First-principles data

Compound  Symmetry  Case  Functional  Volume [Å³/atom]
CaMg2Pt3  P4/mmm  -  HSE12  16.9
GeSSe  I212121  -  PET-OMAD-S (machine-learned potential)  24.9
MgInBr2Cl  #123  uniaxial strain ∥ [110]: +2%  SevenNet-0 (machine-learned potential)  28.8
Ti2BTe  #166  -  PBEsol  15.8